A surface Hf atom (bonded to 6 O, and to N of the adsorbate; 1.8 Å below the adsorbate-free surface's top heavy atom; one of 2 alike) beside the adsorbed product of the step O-H* + Sb(NMe2)3 → O-Sb(NMe2)2* + HNMe2 on hydroxylated m-HfO2(-111) slab with 2.3 singly coordinated and 2.3 bridge-bonded OH groups per nm² of surface (coverage = 0.76/nm2) was studied in r2SCAN ΔSCF on r2SCAN+rVV10 geometries (remark: its lab check passed, but had no case like this; its calibration, in a metal, may not carry over; the product may have lower forms; less sure, as electrons probably drifted into a level that the hole pulls down; less sure for a transition metal in a compound), where its binding energy Eb of the hafnium 4f7/2 level with respect to the vacuum level of the surface without adsorbates (calibrated to one measured line) equals 21.38 eV.